Simulation summary

Within TM, In substituting for B (next to 1 F and 3 O) in BiB2O4F (space group P32) (1 in 6) (remark: doubtful: it includes the strain energy of another functional's geometry) is found to have a substitutional energy of 3.52 eV.